Compound & Symmetry & Case & Functional & Remark & Result \\
\hline
Bi1 Ga1 O3 & Pcca & under uniaxial strain of +1.2% in the [001] direction & DFT-PBEsol & - & energy relative to the unstrained cell 0.390 meV/atom; uniaxial stress, positive in tension 0.752 GPa \\
cubic monocalcium silicate perovskite & Pm-3m & under biaxial strain of +1.5% in the (110) plane & DFT-PBEsol & - & energy relative to the unstrained cell 6.642 meV/atom; mean in-plane stress, positive in tension 7.587 GPa \\
S6 Sn1 Ti1 Zr1 & P3m1 & under uniaxial strain of +2% in the [11-20] direction, other dimensions fixed & r2SCAN+D3(BJ) & - & energy relative to the unstrained cell 3.740 meV/atom; uniaxial stress, positive in tension 2.706 GPa \\
B2 Cd1 O6 Pb1 & R-3 & +2.4% biaxial (10-10) strain at constant perpendicular cell length & DFT-PBEsol & - & energy relative to the unstrained cell 10.42 meV/atom; mean in-plane stress, positive in tension 5.769 GPa \\
Li1 P1 Sr1 & P-6m2 & under biaxial strain of -2.4% in the (11-20) plane & CHGNet 0.3.0 (machine-learned potential) & - & energy relative to the unstrained cell 6.086 meV/atom; mean in-plane stress, positive in tension -1.976 GPa \\
Ag2 Au3 Cu1 & C2/m & under uniaxial strain of -1.5% in the [010] direction & EAM (force field) & - & energy relative to the unstrained cell 0.549 meV/atom; uniaxial stress, positive in tension -0.711 GPa \\
ordered Ba$_{0.5}$Sr$_{0.5}$CuSF & P4mm & +2.4% [110]/[001] shear strain & r2SCAN+D4 & - & energy relative to the unstrained cell 1.313 meV/atom; shear stress 0.993 GPa \\
TiSiO$_{4}$ (titanium orthosilicate) & F-43m & under biaxial strain of +1.5% in the (001) plane & DFT-PBEsol & - & energy relative to the unstrained cell 2.324 meV/atom; mean in-plane stress, positive in tension 1.275 GPa \\
SeS$_{2}$ (selenium disulphide) & C2 & under uniaxial strain of +1.5% in the [010] direction, other dimensions fixed & rev-vdW-DF2 & doubtful: it relaxed to a cell whose proportions differ from the given one's by over 8% & energy relative to the unstrained cell 0.276 meV/atom; uniaxial stress, positive in tension 0.282 GPa \\
3R graphite (carbon) & - & under uniaxial strain of -1% in the [11-20] direction & GFN1-xTB (tight binding) & - & energy relative to the unstrained cell 2.907 meV/atom; uniaxial stress, positive in tension -10.97 GPa \\
Ag1 Cu1 S1 Si1 Te3 Zn1 & P1 & under biaxial strain of +0.8% in the (001) plane & DFT-PBEsol & - & energy relative to the unstrained cell 0.590 meV/atom; mean in-plane stress, positive in tension 0.469 GPa \\
WSe$_{3}$ (tungsten triselenide) & Pm-3m & under biaxial strain of +0.8% in the (001) plane & DFT-PBEsol & doubtful & energy relative to the unstrained cell 1.606 meV/atom \\
ordered AlSb$_{0.5}$As$_{0.5}$ & P4/mmm & under uniaxial strain of +2.4% in the [110] direction & DFT-HSE06 & doubtful & energy relative to the unstrained cell 5.261 meV/atom \\
Sb1 Sc1 Sn1 Te4 & R3m & under uniaxial strain of +2% in the [0001] direction & rVV10 & - & energy relative to the unstrained cell 1.718 meV/atom; uniaxial stress, positive in tension 0.829 GPa \\
Cd4HgS4Te & Imm2 & +1% biaxial strain in the (001) plane & DFT-PBEsol & - & energy relative to the unstrained cell 0.740 meV/atom; mean in-plane stress, positive in tension 0.444 GPa \\
c-boron nitride & - & +0.75% [110]/[001] shear strain & non-SCC DFTB (tight binding) & - & energy relative to the unstrained cell 0.350 meV/atom; shear stress 2.358 GPa \\